Simulation summary

With DFT (r2SCAN), we obtain for Ta3Sb(PO4)6 (R3, No. 146) a volume of 14.5 Å³ per atom.

Calculations on Sc6GaBi2 (P-62m) with DFT (r2SCAN) yield a volume of 23.8 Å³ per atom.

With DFT (r2SCAN), we obtain for Ni8Si (I4/mmm) a volume of 10.5 Å³ per atom.

Calculations on lithium thallium cadmium bromide (LiTlCd2Br6) (C2/c, No. 15) with r2SCAN+rVV10 yield a volume of 32.8 Å³ per atom.